With r2SCAN meta-GGA, we obtain for amorphous zirconium-tantalum-silicon (55 at.% Zr, 25 at.% Ta and 20 at.% Si) (remark: a learned potential made the glass; this method failed its lab check) a thermal conductivity κ at 600 K of 8.94 W/mK.
Calculations on amorphous molybdenum-tungsten-boron (54 at.% Mo, 6 at.% W and 40 at.% B) with r2SCAN meta-GGA (remark: a learned potential made the glass; this method failed its lab check) yield a thermal conductivity κ at 600 K of 10.4 W/mK.
Calculations on amorphous tantalum-nitrogen (66 at.% Ta and 34 at.% N) with r2SCAN meta-GGA (remark: a learned potential made the glass; some cells are partly ordered; this method failed its lab check) yield a thermal conductivity κ at 100 K of 1.40 W/mK, a thermal conductivity κ at 150 K of 1.95 W/mK, a thermal conductivity κ at 200 K of 2.48 W/mK, a thermal conductivity κ at 250 K of 3.01 W/mK, a thermal conductivity κ at 400 K of 4.61 W/mK and a thermal conductivity κ at 500 K of 5.71 W/mK.
Calculations on amorphous copper-lanthanum-titanium (64 at.% Cu, 23 at.% La and 13 at.% Ti) with r2SCAN meta-GGA (remark: a learned potential made the glass; this method failed its lab check) yield a thermal conductivity κ at 600 K of 9.69 W/mK.